[DFT (r2SCAN)] Lu2MoO6 (No. 15): energy of formation = -3.16 eV/atom
[DFT (r2SCAN)] Zr3Bi2N2 (No. 166): energy of formation = -1.19 eV/atom
[r2SCAN+D4] β-Al2Te3 (P21/c): energy of formation = -0.54 eV/atom; vs experiment: Al2Te3 (phase not stated): formation enthalpy -78 kcal/mol (298 K, combustion microbomb calorimetry)
[DFT (r2SCAN)] MnAl (No. 12): energy of formation = -0.30 eV/atom; vs experiment: MnAl (phase not stated): formation enthalpy -0.225 eV/atom
[HSE06+D3] Hg3(BF4)2S2 (R-3m): energy of formation = -2.02 eV/atom
[r2SCAN+D4] Pt2GaGeSe8 (P2/m): energy of formation = -0.39 eV/atom
[r2SCAN+rVV10] RbHf6Si6Sb4Te2 (I4/mmm): energy of formation = -0.68 eV/atom
[r2SCAN+rVV10] CsLi2Bi (No. 166): energy of formation = -0.61 eV/atom